DFT results

Sb3As (space group R3m); PET-OMat-S (machine-learned potential) (remark: doubtful: the cell and its end members may not have kept one structure); energy of mixing from Sb and As in the R-3m structure: 10.96 meV/atom
NbBiCl (space group P3m1), sheet, 4 layers; rev-vdW-DF2; mean distance to the nearest neighbour: 2.708 Å; height between the outermost atoms: 27.18 Å; mean spacing of the layers: 7.687 Å